Computed values

r2SCAN predicts that the (001) surface of CaSi2 in I41/amd (ending in half a plane of Ca over Si) has a workfunction of 2.99 eV. r2SCAN+U gives a (001)-oriented FeO7P2Sr surface in P2_1/c (O termination above Sr) an out-of-plane displacement of outer oxygen atoms (positive away from the slab centre) of -0.35 Å. HSE06 predicts that a (011)-oriented AlF5Fe surface in Immm (F termination above AlF, from the bulk band edges) has an electron affinity (EA) of 5.50 eV. HSE06 predicts that Mn interstitial migration in zincblende zinc sulphide (doubly positive, unpaired electrons: 5) (remark: this method missed its lab check) has a migration energy barrier for 3D percolation of 0.86 eV. r2SCAN gives a (001)-oriented AlFeGa surface in Pmmm (Al termination above FeGa) a workfunction of 4.59 eV. r2SCAN gives a (110)-oriented Ag2InSc surface in Fm-3m (Ag2InSc termination above Ag2InSc) an out-of-plane displacement of outer scandium atoms (positive away from the slab centre) of -0.04 Å, an out-of-plane displacement of outer silver atoms (positive away from the slab centre) of 0.04 Å and an out-of-plane displacement of outer indium atoms (positive away from the slab centre) of 0.01 Å. r2SCAN+rVV10 predicts that the (110) surface of Pb3P2S8 in P213 (ending in S over half a plane of Pb2S4, S, P, S, Pb, Pb and S, from the bulk band edges) has an IP of 6.05 eV. r2SCAN with HSE06 band edges predicts that Li on Mg's site in MgZnO2 in R-3m (in the growth that favours it most) (remark: further charges may be stable) has a defect formation energy of the +1 charge state for E_F at the valence band edge of 1.59 eV, a defect formation energy of the 0 charge state for E_F at the valence band edge of 1.12 eV and a defect formation energy of the -1 charge state for E_F at the valence band edge of 2.00 eV. r2SCAN predicts that the (100) surface plane of InO (indium monoxide) in I4/mmm (InO termination above InO) has a surface energy σ of 0.77 J m⁻². HSE06 predicts that a (100)-oriented Cu2HgSe2SiTe2 surface in C2 (half a plane of Cu termination above Te, from the bulk band edges) has an IP of 4.93 eV. r2SCAN with HSE06 band edges predicts that N_O in Ca4LaO(BO3)3 (lanthanum calcium oxyborate) in Cm (Wyck. 4b, frac. coords. 0.32 0.27 0.95) has a ZPL position for electron capture by a center of charge 0 of 3.54 eV, a lattice relaxation energy for electron capture by the 0 charge state of 1.33 eV, a ⟨ħω⟩ (e⁻ capture, initial q = 0) of 76 meV, a S (Huang–Rhys, lower bound) for e⁻ capture at q = 0 of 17.4, a classical electron capture barrier for charge state 0 of 0.92 eV and a luminescence band maximum for radiative capture of an electron by the defect with charge 0 of 2.21 eV. r2SCAN+rVV10 gives the (001) surface of InBi in P4/nmm (ending in Bi over 2 In) a cleavage energy E_cl of 40.3 meV/Å² and a scalar surface stress ½ Tr f (positive if tensile) of 0.8 N/m. r2SCAN gives P migration by the interstitial mechanism in GaAs in F-43m (zinc-blende, charge +1) a migration energy (E_m) for three-dimensional transport of 0.65 eV. r2SCAN+rVV10 predicts that a (010)-oriented BeHg2Te3 surface in Cmc2_1 (Te termination above Be, from the bulk band edges) has an electron affinity (EA) of 4.34 eV. r2SCAN with HSE06 band edges gives N_O in CuMgO4V in Cmcm (8f site at (0, 0.24, 0.53)) (remark: further charges may be stable) a charge-state transition level (1-/0) referenced to the VBM of 0.75 eV and a charge-state transition level (1-/0) under the CBM of 1.89 eV. PBE0 predicts that the (W_Hf–V_O) defect complex in ordered Hf0.5Zr0.5O2 in Pc (chemically ordered alloy) (remark: some electrons of W_Hf–v_O(-4) may be the host's own; some electrons of W_Hf(-3) may be the host's own) has a binding energy of the complex (W_Hf′′′ + V_O′ -> (W_Hf–V_O)′′′′, energy cost of separating the pair) of 1.53 eV. r2SCAN gives the (10-10) surface plane of BaGe4O9 (barium tetragermanate) in P321 (GeO2 termination above GeO2, from the bulk band edges) an electron affinity (EA) of 4.48 eV. r2SCAN gives a neutral O vacancy in BaBPO5 in P3121 (site 6c at 0.14 0.57 0.3, O-rich) a defect formation enthalpy ΔH_f of 4.65 eV. r2SCAN+rVV10 predicts that InS6Sb3 in Cmc2_1 has an atomic volume of 26.1 Å3/atom. HSE06 predicts that a (110)-oriented AsB2P surface in P-4m2 (half a plane of B termination above AsP, from the bulk band edges) has an electron affinity (EA) of 3.19 eV. r2SCAN+rVV10 with HSE06 band edges gives F_S in MoSeS (molybdenum sulfide selenide) in P-3m1 a charge-state transition level (0/1+) referenced to the VBM of 0.58 eV and a charge-state transition level (0/1+) under the CBM of 0.69 eV. r2SCAN gives the (100) surface of BaY2CuO5 in Pnma (ending in YO2 over BaO) a sphere-integrated magnetic moment of the topmost copper atoms of 0.59 μ_B. r2SCAN+rVV10 gives a (100)-oriented laurionite-type barium hydroxide iodide surface (I termination above O) a surface energy σ of 0.48 J m⁻². r2SCAN with HSE06 band edges gives H_i in MoO12Sc6 in R-3 (under the most favorable growth conditions for the defect) (remark: further charges may be stable) a defect formation energy of the +1 charge state for E_F at the valence band edge of -2.10 eV. r2SCAN predicts that the (10-11) surface of CaAs2O6 in P-31m (ending in O over O and As) has an out-of-plane displacement of outer oxygen atoms (positive away from the slab centre) of -0.06 Å. r2SCAN gives FeLa3MnS7 in P6_3 a total magnetic moment per atom of 0.00 μ_B/atom. r2SCAN gives a (100)-oriented Ag2InMg surface in Fm-3m (half a plane of Ag termination above MgIn) a surface energy σ of 0.96 J m⁻². r2SCAN+rVV10 with HSE06 band edges gives Ba_Cs in CsErSe3Zn in Cmcm (remark: 4f levels left out) a charge-state transition level (1-/1+) referenced to the VBM of 2.71 eV and a charge-state transition level (1-/1+) under the CBM of 0.33 eV. r2SCAN with HSE06 band edges predicts that Al_Be in BeO3Zn2 in Imm2 (under the most favorable growth conditions for the defect) has a defect formation energy of the +1 charge state for E_F at the valence band edge of -2.60 eV and a defect formation energy of the 0 charge state for E_F at the valence band edge of 0.92 eV. r2SCAN gives a random alloy of Cu2HgGe0.733Sn0.267S4 in I-42m an E_f of -0.38 eV atom⁻¹. r2SCAN gives a (10-11)-oriented Mn2Ti surface in P6_3/mmc (half a plane of Mn termination above TiMn) a sphere-integrated magnetic moment of the topmost manganese atoms of 3.96 μ_B and a sphere-integrated magnetic moment of the topmost titanium atoms of 1.19 μ_B. r2SCAN gives a (111)-oriented AuLaOSe surface in Cmme (half a plane of Au termination above Se, from the bulk band edges) an electron affinity (EA) of 3.93 eV.